At the r²SCAN level, orthorhombic BaCu2Te2 in Pnma, orthorhombic shows an average volume per atom of 25.9 Å^3/atom. According to r²SCAN, LuMn5Bi6 in P-31m has an average volume per atom of 25.7 Å^3/atom. According to HSEsol, tetragonal Zn4SbPI2 in I-4, tetragonal has an average volume per atom of 27.7 Å^3/atom. According to r²SCAN, orthorhombic Y2MgSeS3 in Cmcm, orthorhombic has an average volume per atom of 28.8 Å^3/atom.